When a surface Hf atom (bonded to 5 O and N, and to Cl of the adsorbate; 1.3 Å below the adsorbate-free surface's top heavy atom; one of 2 alike) beside intact adsorbed HfCl4 on aminated monoclinic HfO2(001), with 3.8 bridging NH2 and 3.8 bridging OH per nm² (coverage 0.95 per nm²) is calculated with r2SCAN+rVV10 (remark: the surface is metastable, as it has a lower form), the shortest bond length Hf-O is 1.97 Å, the longest bond length Hf-O is 2.24 Å, the bond length Hf-N is 2.20 Å and the bond length Hf-Cl (to the adsorbate) is 3.12 Å.